Relaxed structures from a DFT study of the reaction SiH2Cl2 → SiH2Cl* + Cl* (dissociative adsorption) on bare Ge(100), with buckled dimers (p(2×2))

They can include metastable forms and reference structures, such as a clean host or a free molecule. Learned potentials proposed many of the starting structures, and made any amorphous part.

A slab (Cl2Ge56H18Si), relaxed in r2SCAN+rVV10 with the first 32 atoms held:
77
Lattice="11.3135 0 0 0 11.3135 0 0 0 27.5" pbc="T T F"
H 3.683 0.842 6.007
H 9.322 0.855 6
H 4.815 1.974 6.007
H 10.459 1.992 6
H 0.855 3.665 6
H 6.498 3.683 6.007
H 1.992 4.802 6
H 7.63 4.815 6.007
H 3.665 6.511 6
H 9.34 6.498 6.007
H 4.802 7.649 6
H 10.472 7.63 6.007
H 0.842 9.34 6.007
H 6.511 9.322 6
H 1.974 10.472 6.007
H 7.649 10.459 6
Ge 2.828 0 6.938
Ge 8.485 0 6.938
Ge 0 2.828 6.938
Ge 5.657 2.828 6.938
Ge 2.828 5.657 6.938
Ge 8.485 5.657 6.938
Ge 0 8.485 6.938
Ge 5.657 8.485 6.938
Ge 1.414 1.414 8.352
Ge 7.071 1.414 8.352
Ge 4.243 4.243 8.352
Ge 9.899 4.243 8.352
Ge 1.414 7.071 8.352
Ge 7.071 7.071 8.352
Ge 4.243 9.899 8.352
Ge 9.899 9.899 8.352
Ge 11.308 0.013 9.757
Ge 8.52 2.788 9.759
Ge 2.781 2.876 9.756
Ge 0.001 5.659 9.769
Ge 5.642 5.662 9.758
Ge 2.87 8.442 9.757
Ge 8.448 8.523 9.764
Ge 5.68 11.294 9.755
Ge 4.233 1.433 11.052
Ge 7.099 4.238 11.087
Ge 9.876 7.102 11.112
Ge 1.42 9.865 11.079
Ge 9.916 1.395 11.249
Ge 1.393 4.267 11.262
Ge 4.26 7.046 11.255
Ge 7.059 9.912 11.266
Ge 5.647 2.823 12.448
Ge 2.848 11.31 12.421
Ge 8.501 5.629 12.49
Ge 0.03 8.479 12.5
Ge 11.27 2.863 12.704
Ge 2.79 5.698 12.722
Ge 5.677 8.45 12.713
Ge 8.519 11.292 12.716
Ge 1.464 1.36 13.946
Ge 7.154 1.585 14.021
Ge 4.288 4.205 14.01
Ge 4.064 9.806 14.017
Ge 9.772 4.274 14.078
Ge 7.268 7.12 14.081
Ge 1.382 7.208 14.088
Ge 9.856 9.713 14.093
Ge 5.108 0.537 14.795
Ge 6.445 4.973 14.867
Ge 0.686 10.56 14.885
Ge 3.353 2.276 15.21
Ge 10.728 6.24 15.223
Ge 8.1 3.245 15.67
Ge 8.934 8.038 15.746
Ge 2.408 8.882 15.686
Cl 0.116 5.507 17.194
Si 2.789 2.395 17.524
Cl 1.085 1.252 17.789
H 2.503 3.773 17.971
H 3.858 1.784 18.349

A slab (Cl2Ge56H18Si), relaxed in r2SCAN+rVV10 with the first 32 atoms held:
77
Lattice="11.3135 0 0 0 11.3135 0 0 0 27.5" pbc="T T F"
H 3.683 0.842 6.007
H 9.322 0.855 6
H 4.815 1.974 6.007
H 10.459 1.992 6
H 0.855 3.665 6
H 6.498 3.683 6.007
H 1.992 4.802 6
H 7.63 4.815 6.007
H 3.665 6.511 6
H 9.34 6.498 6.007
H 4.802 7.649 6
H 10.472 7.63 6.007
H 0.842 9.34 6.007
H 6.511 9.322 6
H 1.974 10.472 6.007
H 7.649 10.459 6
Ge 2.828 0 6.938
Ge 8.485 0 6.938
Ge 0 2.828 6.938
Ge 5.657 2.828 6.938
Ge 2.828 5.657 6.938
Ge 8.485 5.657 6.938
Ge 0 8.485 6.938
Ge 5.657 8.485 6.938
Ge 1.414 1.414 8.352
Ge 7.071 1.414 8.352
Ge 4.243 4.243 8.352
Ge 9.899 4.243 8.352
Ge 1.414 7.071 8.352
Ge 7.071 7.071 8.352
Ge 4.243 9.899 8.352
Ge 9.899 9.899 8.352
Ge 11.305 0.009 9.76
Ge 8.53 2.782 9.758
Ge 2.784 2.873 9.762
Ge 0.011 5.649 9.758
Ge 5.649 5.664 9.761
Ge 2.872 8.439 9.758
Ge 8.44 8.531 9.761
Ge 5.664 11.307 9.761
Ge 4.223 1.44 11.085
Ge 7.097 4.219 11.079
Ge 9.884 7.096 11.074
Ge 1.439 9.879 11.078
Ge 9.919 1.391 11.264
Ge 1.388 4.262 11.264
Ge 4.262 7.048 11.261
Ge 7.048 9.925 11.264
Ge 5.657 2.836 12.472
Ge 8.494 5.661 12.453
Ge 11.312 8.493 12.464
Ge 2.831 11.311 12.466
Ge 8.479 0.007 12.727
Ge 11.304 2.83 12.724
Ge 2.823 5.657 12.72
Ge 5.655 8.484 12.715
Ge 7.226 7.085 14.02
Ge 1.557 1.435 14.052
Ge 7.101 1.58 14.071
Ge 4.202 4.084 14.052
Ge 9.733 4.212 14.064
Ge 1.435 7.223 14.052
Ge 9.855 9.741 14.062
Ge 4.096 9.868 14.058
Ge 4.96 0.699 14.836
Ge 10.606 6.353 14.835
Ge 0.681 10.613 14.847
Ge 6.319 4.983 14.885
Ge 3.262 2.376 15.66
Ge 8.04 3.276 15.703
Ge 8.902 8.03 15.657
Ge 2.384 8.927 15.652
H 2.752 5.599 16.629
Cl 5.399 6.487 17.339
Si 3.467 5.969 17.864
H 2.887 7.113 18.582
Cl 3.538 4.364 19.113

A slab (Cl2Ge56H18Si), relaxed in r2SCAN+rVV10 with the first 32 atoms held:
77
Lattice="11.3135 0 0 0 11.3135 0 0 0 27.5" pbc="T T F"
H 3.683 0.842 6.007
H 9.322 0.855 6
H 4.815 1.974 6.007
H 10.459 1.992 6
H 0.855 3.665 6
H 6.498 3.683 6.007
H 1.992 4.802 6
H 7.63 4.815 6.007
H 3.665 6.511 6
H 9.34 6.498 6.007
H 4.802 7.649 6
H 10.472 7.63 6.007
H 0.842 9.34 6.007
H 6.511 9.322 6
H 1.974 10.472 6.007
H 7.649 10.459 6
Ge 2.828 0 6.938
Ge 8.485 0 6.938
Ge 0 2.828 6.938
Ge 5.657 2.828 6.938
Ge 2.828 5.657 6.938
Ge 8.485 5.657 6.938
Ge 0 8.485 6.938
Ge 5.657 8.485 6.938
Ge 1.414 1.414 8.352
Ge 7.071 1.414 8.352
Ge 4.243 4.243 8.352
Ge 9.899 4.243 8.352
Ge 1.414 7.071 8.352
Ge 7.071 7.071 8.352
Ge 4.243 9.899 8.352
Ge 9.899 9.899 8.352
Ge 11.305 0.011 9.758
Ge 8.531 2.783 9.761
Ge 2.782 2.874 9.757
Ge 0.007 5.649 9.76
Ge 5.651 5.663 9.761
Ge 2.875 8.439 9.76
Ge 8.439 8.53 9.758
Ge 5.666 11.304 9.76
Ge 4.218 1.437 11.075
Ge 7.098 4.222 11.084
Ge 9.874 7.096 11.078
Ge 1.436 9.879 11.074
Ge 9.92 1.388 11.264
Ge 1.391 4.263 11.261
Ge 4.269 7.048 11.263
Ge 7.049 9.919 11.264
Ge 5.654 2.827 12.462
Ge 8.495 5.652 12.473
Ge 0.004 8.487 12.454
Ge 2.833 11.309 12.462
Ge 0.002 2.823 12.72
Ge 2.828 5.656 12.715
Ge 5.667 8.477 12.726
Ge 8.491 11.302 12.723
Ge 7.099 1.559 14.05
Ge 1.433 7.227 14.023
Ge 1.568 1.436 14.053
Ge 4.215 4.095 14.053
Ge 9.747 4.205 14.053
Ge 7.242 7.103 14.071
Ge 9.871 9.73 14.064
Ge 4.089 9.858 14.058
Ge 4.964 0.684 14.843
Ge 6.358 4.962 14.831
Ge 0.7 10.606 14.832
Ge 10.65 6.316 14.902
Ge 3.274 2.386 15.649
Ge 8.035 3.265 15.656
Ge 8.934 8.04 15.709
Ge 2.378 8.908 15.656
H 11.305 2.822 16.638
Cl 0.724 5.498 17.415
Si 0.299 3.529 17.894
H 1.464 3.007 18.621
Cl 9.99 3.485 19.122

A slab (Cl2Ge56H18Si), relaxed in r2SCAN+rVV10 with the first 32 atoms held:
77
Lattice="11.3135 0 0 0 11.3135 0 0 0 27.5" pbc="T T F"
H 3.683 0.842 6.007
H 9.322 0.855 6
H 4.815 1.974 6.007
H 10.459 1.992 6
H 0.855 3.665 6
H 6.498 3.683 6.007
H 1.992 4.802 6
H 7.63 4.815 6.007
H 3.665 6.511 6
H 9.34 6.498 6.007
H 4.802 7.648 6
H 10.472 7.63 6.007
H 0.842 9.34 6.007
H 6.511 9.322 6
H 1.974 10.472 6.007
H 7.648 10.459 6
Ge 2.828 0 6.938
Ge 8.485 0 6.938
Ge 0 2.828 6.938
Ge 5.657 2.828 6.938
Ge 2.828 5.657 6.938
Ge 8.485 5.657 6.938
Ge 0 8.485 6.938
Ge 5.657 8.485 6.938
Ge 1.414 1.414 8.352
Ge 7.071 1.414 8.352
Ge 4.243 4.243 8.352
Ge 9.899 4.243 8.352
Ge 1.414 7.071 8.352
Ge 7.071 7.071 8.352
Ge 4.243 9.899 8.352
Ge 9.899 9.899 8.352
Ge 11.291 0.019 9.755
Ge 8.522 2.791 9.763
Ge 2.787 2.87 9.757
Ge 0.014 5.652 9.757
Ge 5.655 5.656 9.769
Ge 2.876 8.438 9.755
Ge 8.449 8.526 9.758
Ge 5.662 11.301 9.757
Ge 4.235 1.447 11.08
Ge 7.093 4.21 11.111
Ge 9.87 7.075 11.085
Ge 1.425 9.881 11.054
Ge 7.053 9.919 11.249
Ge 9.911 1.402 11.265
Ge 1.398 4.268 11.253
Ge 4.263 7.049 11.262
Ge 2.81 0.002 12.427
Ge 0.007 8.49 12.445
Ge 5.626 2.834 12.499
Ge 8.469 5.684 12.488
Ge 8.449 0.022 12.716
Ge 11.294 2.864 12.711
Ge 2.867 5.616 12.72
Ge 5.7 8.452 12.706
Ge 1.593 1.512 14.019
Ge 1.368 7.109 14.006
Ge 9.818 9.731 14.018
Ge 4.196 9.954 13.959
Ge 7.113 1.601 14.093
Ge 4.275 4.108 14.086
Ge 9.702 4.192 14.078
Ge 7.199 7.038 14.077
Ge 0.549 10.78 14.791
Ge 4.968 0.761 14.891
Ge 10.526 6.339 14.863
Ge 6.245 5.071 15.221
Ge 2.298 9.037 15.209
Ge 3.246 2.441 15.687
Ge 8.039 3.275 15.743
Ge 8.874 8.068 15.667
Cl 5.551 5.792 17.199
Si 2.803 8.909 17.533
H 3.259 7.566 17.943
Cl 4.329 10.26 17.888
H 1.637 9.342 18.339

A slab (Cl2Ge56H18Si), relaxed in r2SCAN+rVV10 with the first 32 atoms held:
77
Lattice="11.3135 0 0 0 11.3135 0 0 0 27.5" pbc="T T F"
H 3.683 0.842 6.007
H 9.322 0.855 6
H 4.815 1.974 6.007
H 10.459 1.992 6
H 0.855 3.665 6
H 6.498 3.683 6.007
H 1.992 4.802 6
H 7.63 4.815 6.007
H 3.665 6.511 6
H 9.34 6.498 6.007
H 4.802 7.649 6
H 10.472 7.63 6.007
H 0.842 9.34 6.007
H 6.511 9.322 6
H 1.974 10.472 6.007
H 7.649 10.459 6
Ge 2.828 0 6.938
Ge 8.485 0 6.938
Ge 0 2.828 6.938
Ge 5.657 2.828 6.938
Ge 2.828 5.657 6.938
Ge 8.485 5.657 6.938
Ge 0 8.485 6.938
Ge 5.657 8.485 6.938
Ge 1.414 1.414 8.352
Ge 7.071 1.414 8.352
Ge 4.243 4.243 8.352
Ge 9.899 4.243 8.352
Ge 1.414 7.071 8.352
Ge 7.071 7.071 8.352
Ge 4.243 9.899 8.352
Ge 9.899 9.899 8.352
Ge 11.304 0.013 9.756
Ge 8.525 2.789 9.757
Ge 2.784 2.873 9.764
Ge 0.014 5.643 9.761
Ge 5.644 5.667 9.756
Ge 2.868 8.445 9.757
Ge 8.449 8.521 9.76
Ge 5.66 11.31 9.764
Ge 4.217 1.44 11.096
Ge 7.086 4.224 11.075
Ge 9.886 7.086 11.083
Ge 1.433 9.885 11.074
Ge 9.925 1.403 11.254
Ge 1.396 4.26 11.275
Ge 4.254 7.045 11.255
Ge 7.055 9.915 11.252
Ge 8.51 5.618 12.447
Ge 0.04 8.462 12.447
Ge 5.669 2.83 12.477
Ge 2.828 11.302 12.476
Ge 8.475 0.017 12.698
Ge 11.307 2.826 12.734
Ge 2.83 5.663 12.734
Ge 5.64 8.496 12.699
Ge 7.145 7.015 13.984
Ge 9.953 9.823 13.984
Ge 1.575 1.449 14.071
Ge 7.107 1.564 14.069
Ge 4.204 4.08 14.072
Ge 9.736 4.221 14.051
Ge 1.437 7.234 14.051
Ge 4.093 9.865 14.068
Ge 4.97 0.688 14.853
Ge 6.359 4.883 14.878
Ge 0.77 10.61 14.878
Ge 10.83 6.141 15.142
Ge 9.059 7.909 15.232
Ge 3.273 2.381 15.691
Ge 8.091 3.234 15.695
Ge 2.421 8.882 15.694
Cl 6.996 10.084 17.174
Cl 11.258 5.714 17.261
Si 8.422 8.59 17.407
H 7.789 7.499 18.183
H 9.552 9.182 18.159

A slab (Cl2Ge56H18Si), relaxed in r2SCAN+rVV10 with the first 32 atoms held:
77
Lattice="11.3135 0 0 0 11.3135 0 0 0 27.5" pbc="T T F"
H 3.683 0.842 6.007
H 9.322 0.855 6
H 4.815 1.974 6.007
H 10.459 1.992 6
H 0.855 3.665 6
H 6.498 3.683 6.007
H 1.992 4.802 6
H 7.63 4.815 6.007
H 3.665 6.511 6
H 9.34 6.498 6.007
H 4.802 7.649 6
H 10.472 7.63 6.007
H 0.842 9.34 6.007
H 6.511 9.322 6
H 1.974 10.472 6.007
H 7.649 10.459 6
Ge 2.828 0 6.938
Ge 8.485 0 6.938
Ge 0 2.828 6.938
Ge 5.657 2.828 6.938
Ge 2.828 5.657 6.938
Ge 8.485 5.657 6.938
Ge 0 8.485 6.938
Ge 5.657 8.485 6.938
Ge 1.414 1.414 8.352
Ge 7.071 1.414 8.352
Ge 4.243 4.243 8.352
Ge 9.899 4.243 8.352
Ge 1.414 7.071 8.352
Ge 7.071 7.071 8.352
Ge 4.243 9.899 8.352
Ge 9.899 9.899 8.352
Ge 5.66 0.001 9.767
Ge 11.305 0.012 9.757
Ge 8.525 2.785 9.755
Ge 2.786 2.872 9.767
Ge 0.019 5.642 9.76
Ge 5.643 5.666 9.756
Ge 2.864 8.446 9.758
Ge 8.45 8.521 9.76
Ge 4.221 1.447 11.107
Ge 7.084 4.219 11.07
Ge 9.894 7.087 11.078
Ge 1.432 9.887 11.082
Ge 9.925 1.401 11.255
Ge 1.398 4.26 11.277
Ge 4.247 7.044 11.253
Ge 7.054 9.918 11.251
Ge 8.521 5.608 12.423
Ge 5.667 2.844 12.495
Ge 0.033 8.467 12.456
Ge 2.83 11.305 12.483
Ge 8.47 0.021 12.703
Ge 11.304 2.827 12.733
Ge 2.827 5.667 12.741
Ge 5.635 8.496 12.689
Ge 7.154 7.001 13.931
Ge 9.73 4.219 14.045
Ge 9.946 9.829 14.001
Ge 1.568 1.449 14.072
Ge 7.113 1.574 14.083
Ge 4.205 4.096 14.093
Ge 1.426 7.236 14.056
Ge 4.095 9.862 14.079
Ge 4.968 0.696 14.844
Ge 6.359 4.911 14.909
Ge 0.769 10.611 14.883
Ge 10.816 6.139 15.139
Ge 9.035 7.903 15.22
Ge 3.271 2.378 15.684
Ge 8.099 3.245 15.711
Ge 2.418 8.878 15.7
Cl 11.248 5.694 17.248
Si 8.161 8.294 17.387
H 7.261 9.475 17.378
Cl 6.999 6.643 17.867
H 9.188 8.443 18.441

A slab (Cl2Ge56H18Si), relaxed in r2SCAN+rVV10 with the first 32 atoms held:
77
Lattice="11.3135 0 0 0 11.3135 0 0 0 27.5" pbc="T T F"
H 3.683 0.842 6.007
H 9.322 0.855 6
H 4.815 1.974 6.007
H 10.459 1.992 6
H 0.855 3.665 6
H 6.498 3.683 6.007
H 1.992 4.802 6
H 7.63 4.815 6.007
H 3.665 6.511 6
H 9.34 6.498 6.007
H 4.802 7.649 6
H 10.472 7.63 6.007
H 0.842 9.34 6.007
H 6.511 9.322 6
H 1.974 10.472 6.007
H 7.649 10.459 6
Ge 2.828 0 6.938
Ge 8.485 0 6.938
Ge 0 2.828 6.938
Ge 5.657 2.828 6.938
Ge 2.828 5.657 6.938
Ge 8.485 5.657 6.938
Ge 0 8.485 6.938
Ge 5.657 8.485 6.938
Ge 1.414 1.414 8.352
Ge 7.071 1.414 8.352
Ge 4.243 4.243 8.352
Ge 9.899 4.243 8.352
Ge 1.414 7.071 8.352
Ge 7.071 7.071 8.352
Ge 4.243 9.899 8.352
Ge 9.899 9.899 8.352
Ge 11.309 0.003 9.764
Ge 8.518 2.793 9.757
Ge 2.793 2.865 9.76
Ge 0.016 5.646 9.757
Ge 5.641 5.672 9.76
Ge 2.873 8.439 9.763
Ge 8.448 8.523 9.758
Ge 5.666 11.302 9.759
Ge 4.228 1.431 11.088
Ge 7.08 4.227 11.079
Ge 9.888 7.087 11.078
Ge 1.441 9.871 11.093
Ge 9.912 1.4 11.249
Ge 1.41 4.269 11.256
Ge 4.26 7.054 11.276
Ge 7.043 9.907 11.255
Ge 8.463 5.686 12.438
Ge 2.832 -0.001 12.479
Ge 5.62 2.861 12.46
Ge 11.307 8.484 12.481
Ge 0.017 2.817 12.692
Ge 2.835 5.646 12.742
Ge 5.668 8.48 12.736
Ge 8.492 11.298 12.696
Ge 7.003 1.475 13.996
Ge 9.841 4.311 13.985
Ge 7.222 7.057 14.038
Ge 1.563 1.446 14.062
Ge 4.247 4.099 14.074
Ge 1.461 7.233 14.076
Ge 9.861 9.751 14.071
Ge 4.086 9.854 14.077
Ge 0.688 10.625 14.85
Ge 4.867 0.703 14.875
Ge 10.617 6.443 14.872
Ge 7.878 3.442 15.189
Ge 6.112 5.215 15.238
Ge 3.228 2.435 15.687
Ge 8.869 8.067 15.668
Ge 2.381 8.935 15.691
Cl 8.445 2.895 17.235
Si 5.818 5.81 17.519
H 5.009 7.052 17.592
H 7.127 6.026 18.174
Cl 4.811 4.334 18.541

A slab (Cl2Ge56H18Si), relaxed in r2SCAN+rVV10 with the first 32 atoms held:
77
Lattice="11.3135 0 0 0 11.3135 0 0 0 27.5" pbc="T T F"
H 3.683 0.842 6.007
H 9.322 0.855 6
H 4.815 1.974 6.007
H 10.459 1.992 6
H 0.855 3.665 6
H 6.498 3.683 6.007
H 1.992 4.802 6
H 7.63 4.815 6.007
H 3.665 6.511 6
H 9.34 6.498 6.007
H 4.802 7.648 6
H 10.472 7.63 6.007
H 0.842 9.34 6.007
H 6.511 9.322 6
H 1.974 10.472 6.007
H 7.648 10.459 6
Ge 2.828 0 6.938
Ge 8.485 0 6.938
Ge 0 2.828 6.938
Ge 5.657 2.828 6.938
Ge 2.828 5.657 6.938
Ge 8.485 5.657 6.938
Ge 0 8.485 6.938
Ge 5.657 8.485 6.938
Ge 1.414 1.414 8.352
Ge 7.071 1.414 8.352
Ge 4.243 4.243 8.352
Ge 9.899 4.243 8.352
Ge 1.414 7.071 8.352
Ge 7.071 7.071 8.352
Ge 4.243 9.899 8.352
Ge 9.899 9.899 8.352
Ge 11.304 0.012 9.755
Ge 8.526 2.787 9.756
Ge 2.784 2.873 9.763
Ge 0.015 5.642 9.761
Ge 5.645 5.666 9.755
Ge 2.869 8.444 9.757
Ge 8.449 8.521 9.759
Ge 5.661 11.309 9.764
Ge 4.215 1.439 11.094
Ge 7.086 4.223 11.074
Ge 9.887 7.085 11.083
Ge 1.432 9.883 11.073
Ge 9.927 1.402 11.254
Ge 1.397 4.26 11.275
Ge 4.254 7.044 11.254
Ge 7.055 9.915 11.252
Ge 8.511 5.615 12.445
Ge 0.041 8.46 12.447
Ge 5.669 2.826 12.476
Ge 2.828 11.3 12.475
Ge 8.477 0.016 12.699
Ge 11.308 2.825 12.734
Ge 2.831 5.663 12.734
Ge 5.641 8.495 12.699
Ge 7.149 7.015 13.981
Ge 9.956 9.823 13.985
Ge 1.578 1.45 14.071
Ge 7.109 1.563 14.069
Ge 4.205 4.079 14.071
Ge 9.738 4.221 14.05
Ge 1.438 7.235 14.052
Ge 4.093 9.864 14.067
Ge 4.973 0.687 14.851
Ge 6.361 4.883 14.872
Ge 0.774 10.609 14.877
Ge 10.832 6.14 15.143
Ge 9.061 7.909 15.232
Ge 3.275 2.381 15.691
Ge 8.093 3.234 15.695
Ge 2.425 8.881 15.695
Cl 6.902 9.995 17.17
Cl 11.259 5.712 17.261
Si 8.385 8.555 17.405
H 7.783 7.432 18.161
H 9.481 9.182 18.179
